Calculated properties

crystal, space group, system, theory, remark, result
elementary step Al(CH3CH(CH2)CH3)3* + ScI3* → Al(CH3CH(CH2)CH3)3I* + ScI2* on Al3Sc(111) with mixed Al/Sc termination, -, -, harmonic transition-state theory on rev-vdW-DF2, "this method missed its lab check on barriers; an adsorbate has partly split; no saddle, and the path may rise further", "log10 of the reverse rate constant in s⁻¹ at 300 °C, per site at unit coverages 13.1"
(101)-oriented α-cristobalite SiO2 with a single-silanol surface concentration of 4.9 × 10¹⁴ cm⁻², -, "Si atom (in Cl2HSi; bonded to H and 2 Cl, and to O of the surface) of the adsorbed product of the step O-H* + SiHCl3 → O-SiHCl2* + HCl, coverage 0.61 per nm²", r2SCAN ΔSCF on r2SCAN+rVV10 geometries, "its lab check passed, but had no case like this; the product may have lower forms", "Si 2p3/2 core ionization energy (relative to the vacuum level of the surface with no adsorbate, calibrated using one experimental peak) 109.32 eV; XPS chemical shift of Si 2p3/2 from the substrate component 0.67 eV; Si 2p3/2 initial-state shift vs. the substrate line 0.86 eV; final-state (screening) contribution to the Si 2p3/2 binding energy shift from the substrate line -0.19 eV"
the aqueous cleavage of the Ge-O bond of GeCl(OH)2-OGeH3 (a cluster model of GeO2) by HF2⁻, -, "3 further explicit waters, etchant at 1 mol/L, associative path", ωB97M-V/SMD//B3LYP-D4, this method missed its lab check, "ΔE_el(separated reactants → reactant complex) -58.5 kJ mol⁻¹; electronic energy change from the separated reactants to the first transition state (forming the Ge-F bond) -46.8 kJ mol⁻¹; electronic energy ΔE of the first intermediate (an adduct) with the separated reactants as zero -79.3 kJ mol⁻¹; E_el(TS2, H transfer) − E_el(separated reactants) -53.3 kJ mol⁻¹; INT2 (adduct) electronic energy relative to infinitely separated reactants -61.5 kJ mol⁻¹; electronic energy of TS3 (Ge-O bond cleavage) relative to the separated reactants -39.8 kJ mol⁻¹"
amorphous In-Ga-Zn oxide (In:Ga:Zn = 1:1:2), -, "O atom (bonded to 2 In, 1 Ga and 1 Zn; 3.17 Å from the defect) at an O vacancy holding one H (charge +1; as H on metal; the missing O was bonded to 2 In and 2 Zn; nearest metals In at 1.9 Å, Zn at 2.5 Å, In at 2.6 Å, Zn at 3.0 Å and Zn at 3.4 Å)", HSE06 on r2SCAN geometries, such values missed their lab check; a learned potential made the glass, ¹⁷O C_Q 4.22 MHz
rutile GeO2, P42/mnm, "Si on Ge's site next to a vacancy of Ge, in its lowest form at each charge", DFT-HSE06, not checked against measurements, (-2/-3) CTL above the VBM 1.76 eV; pressure coefficient of the energy separation from the VBM up to the (-2/-3) level 9 meV/GPa; ∂(E_CBM − ε(-2/-3))/∂P 44 meV/GPa
gas-phase dissociative ionization e⁻ + GaMe(NH2) → GaMe⁺ + NH2 + 2 e⁻, -, -, ωB97M-V//ωB97X-D3(BJ), not checked against measurements, thermochemical threshold E_th(0 K) 9.87 eV
reaction 8 Al(CH3CH(CH2)CH3)3(g) + TaCl5(g) → Al3Ta(s) + 5 Al(CH3CH(CH2)CH3)2Cl(g) + 14 CH3C(CH2)CH3(g) + 7 H2(g), -, -, rev-vdW-DF2, "this method missed its lab check, putting depositions too far uphill", ΔE_rxn (electronic) 6.42 eV; reaction free energy at 200 °C with each gas at 1 bar -7.73 eV; reaction free energy at 300 °C with each gas at 1 bar -10.26 eV; reaction free energy at 400 °C with each gas at 1 bar -12.79 eV
the reaction (CH3)2NNH2* → CH3N(CH2)NH2* + H* on Mo(110) precovered with 1.8 CH2CHCHCH2 per nm², -, 1.12 nm² cell, r2SCAN+rVV10//rev-vdW-DF2, the same calculation in rev-vdW-DF2 missed its lab check on clean surfaces' barriers, "E_a from the adsorbed reactant 0.38 eV; ΔE_a,app (covered − clean), with gas-phase reference states 0.30 eV"
"H-transfer step from adsorbed CH3C(CH)CH3 to the Ru(10-11) surface, CH3C(CH)CH3* → CH3C(C)CH3* + H*", -, -, harmonic transition-state theory on RPBE//rev-vdW-DF2, -, "log10 of the forward rate constant in s⁻¹ at 200 °C 13.0; log10 of the forward rate constant in s⁻¹ at 300 °C 13.1; log10 of the forward rate constant in s⁻¹ at 400 °C 13.1; log10 of the reverse rate constant in s⁻¹ at 300 °C, per site at unit coverages 7.0"
amorphous In-Ga-Zn oxide (In:Ga:Zn = 1:2:1), -, "Ga atom (neighbours O at 1.85, 1.85 and 1.86 Å; nearest metal Zn at 3.06 Å; 1.83 Å from the defect) with the most spin in its sphere at an O vacancy (charge +1; the missing O was bonded to 1 In, 2 Ga and 1 Zn; nearest metals Ga at 1.8 Å, In at 2.4 Å, Ga at 2.4 Å, Zn at 2.4 Å and Ga at 3.5 Å)", HSE06 on r2SCAN geometries, a learned potential made the glass; this form is never the stable one in HSE06, s-orbital spin population in the atom's PAW sphere 0.109 electrons; p-projected spin density integrated over the atomic PAW sphere 0.111 electrons; local d spin magnetization in the PAW sphere 0.009 electrons
gaseous Sc(NH2)2, -, name: diamidoscandium, ωB97M-V//ωB97X-D3(BJ), -, Sc 4s weight in the hole orbital created by vertical ionization 59 %; Sc 3d weight in the hole orbital created by vertical ionization 24 %; portion of the vertically ionised orbital falling outside the shells occupied in the free atoms 15 %; root-mean-square radius of the orbital emptied on vertical ionisation 1.8 Å
short-circuited W(110)/Hf0.5Zr0.5O2(001)/W(110) capacitor with a polar Pca2_1 film, -, "8 cation planes thick, ordered alloy, bcc W strained to fit the film, abrupt single-domain model, polarization counted from cubic fluorite, with W in place of all the outermost cations and 1 O added for each outermost cation at its top interface, polarized away from the top interface", TASK on r2SCAN+rVV10 geometries, not checked against measurements; the film became distorted at an interface, "ΔΦ_Bn (top interface, vs. stoichiometric interface) 0.80 eV"